1. La₆IrO₁₂ (space group R3̄, No. 148): r2SCAN0 net spin moment 0.2 μB per atom
2. LuMnNO (space group P4/mmm, No. 123): r2SCAN+SOC (remark: not the ground state) net spin moment 1.2 μB per atom
3. MnIn₁₂ (space group Im3̄, No. 204): AM05 net spin moment 0.3 μB per atom
4. LiFeBr4 (space group I-4): HSE net spin moment 0.8 μB per atom
5. Bi2CrAlO6 (space group R3), on the lattice of Bi2CrGaO6: B3PW91 net spin moment 0.3 μB per atom
6. Co₂NiAl (space group P4/mmm, No. 123), at 3 GPa: HSE net spin moment 0.8 μB per atom
7. D019 MoCo₃: r²SCAN net spin moment 0.5 μB per atom
8. PrIrPt (space group Imma): HSE net spin moment 0.7 μB per atom
9. Mn2Fe2HfZrSi4 (space group C222): r²SCAN net spin moment 1.0 μB per atom
10. AlB2-type chromium diboride (space group P6/mmm, No. 191), +1.5% biaxial strain in the (11-20) plane: vdW-DF2 net spin moment 0.6 μB per atom
11. MgCo (space group P4/mmm): r2SCAN+SOC net spin moment 0.6 μB per atom
12. Hg₄MnSe₂Te₃ (space group Imm2, No. 44): HSE (remark: not the ground state) net spin moment 0.5 μB per atom
13. PtNO₂F₆ (space group Cmmm, No. 65), at 2 GPa: HSE06+D3(BJ) net spin moment 0.1 μB per atom
14. perovskite gadolinium scandate, +2% uniaxial strain along [100]: TASK net spin moment 1.4 μB per atom
15. WMn2Pt (space group P4/mmm), +1.6% uniaxial strain along [110]: WC net spin moment 0.5 μB per atom
16. Ti2FeCoAl8 (space group I4/mmm), on the lattice of Mn2FeCoAl8: WC net spin moment 0.1 μB per atom